compound, space group, case, theory, remark, result
gaseous Ta(NtBu)H, -, name: (tert-butylimido)hydridotantalum, r²SCAN-D4//ωB97X-D3(BJ), not checked against measurements; a ground state's spin is unsure; lacks the spin-orbit correction, first vertical ionization energy 6.62 eV; adiabatic ionisation energy 6.53 eV; EA_vert 0.77 eV; AEA 0.84 eV
SiH2I2 adsorbed on Si-terminated MnP-type RhSi(011) (axes b < a < c) precovered with 1.9 acac per nm², -, "1.58 nm² cell, acac: acetylacetonate", RPBE//rev-vdW-DF2, the same calculation in rev-vdW-DF2 missed its lab check on clean surfaces; an adsorbed state may be short-lived; it may split as it lands, binding energy to the surface (negative if bound) 0.57 eV
reaction Ti(N(CH3)2)Cp(NH)* → Ti(N(CH3)2)(Cp)* + NH* on N/Ti-terminated TiN(100), -, -, optB88-vdW//rev-vdW-DF2, this method puts whole depositions too far uphill, "energy change of the surface reaction, each species adsorbed on its own 1.93 eV"
polar orthorhombic (Pca21) HfO2, -, "clamped to the polar phase's (111) plane at +2% biaxial strain, in its own lowest orientation", r²SCAN+rVV10, not checked against measurements, smallest of the three pseudocubic lattice parameters 5.060 angstrom; second-longest pseudocubic lattice parameter 5.076 angstrom; longest pseudocubic lattice parameter 5.281 angstrom
"Be-doped layered hexagonal ZnO (25% of cation sites, layers held flat)", -, "stress-free, one quasi-random Zn36Be12O48 cell", DFT-LDA, not checked against measurements, energy relative to the wurtzite phase 196.9 meV per formula unit
hydroxylated monoclinic ZrO2(-111) with 4.5 bridging OH nm⁻², -, "reaction BuPO3H2* → BuPO3H2 at a full inhibitor layer of butylphosphonic acid (bound by BuPO3H2 + OH* → PC4H10O3* + H2O; 4.5 per nm²), 1.33 nm² cell", ωB97M-V//r²SCAN+rVV10, r2SCAN+rVV10 missed its lab check on layers' densities and losses, reaction energy after desorption of the gaseous product 2.40 eV
one aluminum atom incorporated at the nickel lattice site 1.4 Å below the NiAl (100) surface terminated by aluminum, -, -, r²SCAN+rVV10 on rescaled rev-vdW-DF2 geometries, the same calculation in rev-vdW-DF2 missed its lab check on pure metals, segregation energy relative to the equivalent site 4.3 Å below the surface (negative if this site is favored) -0.01 eV
RuAl, Pm-3m, Ti on Al's site, RPBE, not checked against measurements, "ΔEf relative to the most stable Ti site (Ru-rich limit set by E_f = 0 for a native defect) 0.00 eV; ΔEf relative to the most stable Ti site (Al-rich limit set by E_f = 0 for a native defect) 0.00 eV; formation energy above that of the most favorable Ti site, for chemical potentials at the middle of their allowed range 0.00 eV"
"atomic H adsorbed on fluorinated β-Ga2O3(010), with 2.9 terminal F and 8.7 bridging F per nm²", -, coverage 0.73 per nm², r²SCAN+rVV10, "not checked against measurements; a self-trapped state could be lower; the gap nearly closes, so it's sensitive to the cell and method; the surface is metastable, as it has a lower form", "ΔE_ads (negative means binding) -1.58 eV; adsorption energy E_ads, with ½ E(H2) as the adsorbate reference 0.75 eV"
Si-for-Mo substitution at the CSL interface of tetragonal MoSi2(110) and TiN(111) (N-terminated), -, "substituting on the most open Mo site, one antisite atom per 0.71 nm², matched at 4:9 surface cells, rotated by 0.1°, TiN strained by 0.9% and 0.6%", r2SCAN meta-GGA, "not checked against measurements; an idealized interface, with no sites tried inside the TiN; the antisite atom relaxes over 1 Å off that site", energy of the segregated solute minus that of the solute on a substitutional site in bulk MoSi2 -2.70 eV
a-InGaZnO (In:Ga:Zn = 3:1:1), -, "O atom (of a hydroxyl; neighbours Ga at 1.94 Å (which has 4 O), Zn at 2.06 Å (4 O); H at 0.972 Å; 0.97 Å from the defect) at interstitial H (charge +1; as a hydroxyl; nearest metals Ga at 2.4 Å, Zn at 2.7 Å, Zn at 2.8 Å, Zn at 2.9 Å and Ga at 3.0 Å)", r2SCAN meta-GGA, "not checked against measurements; a learned potential made the glass; without the cell's charged background, about 0.2 eV higher per unit of positive charge; with the core hole its sign may differ", initial-state O 1s binding energy relative to the average for oxygen in the defect-free film 1.04 eV; defect-induced initial-state shift in the O 1s binding energy of the same atom 1.03 eV
two-atom system of uncharged H and Co in free space, -, "lowest electronic state found, classical scattering by the repulsive part of the potential, by centre-of-mass energy", scalar-relativistic ωB97M-V, not checked against measurements, momentum transfer cross-section σmt at a collision energy of 100 eV 0.727 Å²; momentum transfer cross-section σmt at a collision energy of 300 eV 0.344 Å²; momentum transfer cross-section σmt at a collision energy of 1000 eV 0.122 Å²; momentum transfer cross-section σmt at a collision energy of 3000 eV 0.0358 Å²